Within PBEsol, GaAs (gallium arsenide) (under uniaxial strain of -1.2% in the [110] direction) is found to have a polycrystalline longitudinal sound velocity of 4.935 km/s, a polycrystalline shear wave velocity of 2.849 km/s and a Debye characteristic temperature from elastic data of 333.3 K. In the lab, unstrained GaAs (F-43m) shows a longitudinal speed of sound of 5.24 km/s, a transverse speed of sound of 3.35 km/s (single crystal, 300 K, piezoelectrically active shear mode) and a Debye temperature of 345 K.
rutile GeO2 [P42/mnm] was studied in PBEsol, where its incompressibility equals 229 GPa. Measurements on it find a bulk modulus of 258 GPa (rutile, K' assumed 7).
Within PBEsol, ordered Zn₀.₅Cd₀.₅O [P4/mmm] (remark: doubtful: the cell and its end members may not have kept one structure) is found to have a ΔH_mix relative to CdO (Fm3̄m) and ZnO (Fm3̄m) of 109.0 meV per atom.
Within revPBE, Na₂O (sodium oxide) [Fm3̄m] (at a pressure of 5 GPa) is found to have a theoretical electronic band gap of 2.50 eV.
Within r²SCAN, AgAl₃PtRh [P4mm] is found to have a density of states within about 0.2 eV of the Fermi energy of 0.341 states/eV per atom.
P₂Ru₂Y [I4/mmm] was studied in PET-OMAD-S (machine-learned potential) (remark: without LO-TO splitting), where its highest optical phonon frequency at Γ equals 450 cm^-1.
Within PBEsol, WMo [Cmmm] is found to have a λep of 0.344 and a mean free path le of conduction electrons at room temperature of 14.97 nm.
Al₆TaW [Cmmm] was studied in PBEsol, where its cell volume per atom equals 15.2 Å³ per atom.
Within PBEsol, CuIrW₂ [Pmm2] (using the W₂IrPt cell parameters) is found to have a mean nearest-neighbour (NN) spacing of 2.729 Å and an average Cu-site bond length (12 nearest neighbors) of 2.752 Å.
B₄N₃P [P4̄3m] was studied in PBE, where its incompressibility equals 278 GPa.
BN [F-43m] was studied in B3PW91, where its theoretical electronic band gap equals 6.33 eV. In experiments on it, the band gap is 6.4 eV (zincblende, 300 K, indirect).
Within revPBE, Ag (silver) (under biaxial strain of +1.5% in the (001) plane) is found to have a bulk resistivity × MFP, basal plane of 8.795 10⁻¹⁶ Ω m² and a ρ0 × λ (∥ c) of 8.847 10⁻¹⁶ Ω m².
ZnGeN₂ (zinc germanium nitride) [R3̄m] (under biaxial strain of +1.2% in the (0001) plane) was studied in PBEsol, where its single-crystal elastic constant C13 equals 87.48 GPa, its single-crystal elastic constant C33 equals 397.6 GPa, its single-crystal elastic constant C44 equals 49.45 GPa, its energy difference ΔE with respect to the unstrained lattice equals 3.867 meV per atom, its ⟨σ∥⟩ (tension positive) equals 6.043 GPa and its ν_VRH equals 0.299.
Within PBEsol, NaCl-type scandium arsenide (at a pressure of 2 GPa) is found to have a density of states within about 0.2 eV of the Fermi energy of 0.138 states/eV per atom, a polarization-averaged intraband plasma energy of 3.214 eV and a bulk resistivity × MFP, directional mean of 36.05 10⁻¹⁶ Ω m².
Within rev-vdW-DF2, hexagonal close-packed zinc (uniaxial [112̄0] strain of +3.6%, laterally clamped) is found to have a density of states within about 0.2 eV of the Fermi energy of 0.215 states/eV per atom, a mean Fermi speed of 13.50 10⁵ m/s and a uniaxial stress (+ tensile, − compressive) of 4.944 GPa.
AlB2-type ScB2 [P6/mmm] (+1.6% biaxial strain in the (10-10) plane, other dimensions held) was studied in r²SCAN, where its resistivity ρ at 300 K equals 9.8 μΩ·cm. In experiments on unstrained ScB2 (P6/mmm), the resistivity is 55 μΩ cm.